We ran r2SCAN+rVV10 on a surface Ta atom (bonded to 10 Ta, and to O and Ru of the adsorbate; 0.1 Å above the adsorbate-free surface's top heavy atom) beside reacted RuO4 (split into ORu (on Ta) and 3 × O (on Ta)) on bare Ta(110) surface (coverage 0.81 × 10¹⁴ cm⁻²) (remark: other products may be lower) and found that its smallest bond length d(Ta–Ta) is 2.86 Å, its largest bond length d(Ta–Ta) is 3.37 Å, its tantalum–oxygen bond distance to the adsorbate is 2.13 Å and its tantalum–ruthenium bond distance to the adsorbate is 2.52 Å.